HfRhSi in Pnma, neutral Hf vacancy, 24-atom cell by HSE03 -> N(E) within ~0.4 eV of EF 0.479 states/eV per atom